DFT results

Task: estimate the r2SCAN result for LaIrCuSi2 (I-4m2, #119).
Answer: plasma energy 4.37 eV, Fermi velocity vF (rms) 5.33 ×10⁵ m/s, figure of merit ρ0λ 14.9 ×10⁻¹⁶ Ω m², smallest intraband plasma frequency 3.77 eV, maximum plasma frequency 5.36 eV and ρ × λ (best axis) 10.8 ×10⁻¹⁶ Ω m²

Q: What does r2SCAN give for Zr3NbO (Pm-3m, #221)?
A: The σ_abs/V for a small spherical nanoparticle in water at λ = 400–700 nm is 15 μm²/μm³ and the σ_abs/V for a small spherical nanoparticle in water at λ = 700–1350 nm is 4.3 μm²/μm³.

Task: estimate the r2SCAN result for Co16Ni13 (I-43m).
Answer: incompressibility 210 GPa

Task: estimate the r²SCAN+rVV10 result for Tl2AgPaS4 (P2/m).
Answer: volume 24.6 Å3/atom

Task: estimate the r²SCAN+rVV10 result for CsBiBe2Cl8 (R-3).
Answer: n-type DOS effective mass 6.7 m0, conduction band effective density of states Nc at room temperature 4.3e+20 cm⁻³, energy separation to the next conduction band 0.00 eV, mh* 7.3 m0, hole DOS mass mdh 17 m0 and effective density of states in the valence band at room temperature 1.8e+21 cm⁻³

Q: What does r2SCAN give for Ca2Cu2Zn (C2/c, #15)?
A: The plasma energy is 3.92 eV, the Fermi velocity vF (rms) is 5.14 ×10⁵ m/s, the figure of merit ρ0λ is 18.4 ×10⁻¹⁶ Ω m², the smallest intraband plasma frequency is 3.53 eV, the maximum plasma frequency is 4.56 eV and the ρ × λ (best axis) is 14.1 ×10⁻¹⁶ Ω m².

Task: estimate the r2SCAN result for TiRhZn6 (P-6m2, #187).
Answer: lightness in the CIE L*a*b* color space 75, a* (CIELAB colour) 4, b* coordinate in CIELAB colour space -3 and CIELAB chroma C* 5

Q: What does r2SCAN give for SrHfSi2O7 (P21/c)?
A: The nearest-neighbour Si–O distance is 1.60 Å, the nearest-neighbour Hf–O distance is 1.99 Å and the nearest-neighbour Sr–O distance is 2.55 Å.

Task: estimate the r²SCAN+rVV10 result for C14H16N2O5S (P-1, #2).
Answer: N 2p orbital occupancy per atom 3.6, VBM-referenced center of mass of the occupied N 2p partial DOS -3.99 eV, S 3p orbital occupancy per atom 3.8 and VBM-referenced center of mass of the occupied S 3p partial DOS -2.73 eV

Q: What does r2SCAN give for KPN2 (I-42d, #122)?
A: The Vzz at the N nucleus is 6.80 ×10²¹ V/m², the EFG asymmetry (N) is 0.04, the N quadrupolar coupling constant CQ (absolute value) is 3.36 MHz and the highest-frequency N NQR line is 2.55 MHz.

Q: What does r2SCAN give for ZrTa3 (Cmmm, #65)?
A: The bulk resistivity times mean free path along the axis where the product is largest is 9.22 ×10⁻¹⁶ Ω m².

Q: What does r²SCAN+rVV10 give for Ba2AuP2 (C2/m)?
A: The plasma energy is 0.48 eV, the Fermi velocity vF (rms) is 2.66 ×10⁵ m/s, the figure of merit ρ0λ is 653 ×10⁻¹⁶ Ω m², the smallest intraband plasma frequency is 0.26 eV, the maximum plasma frequency is 0.70 eV and the ρ × λ (best axis) is 352 ×10⁻¹⁶ Ω m².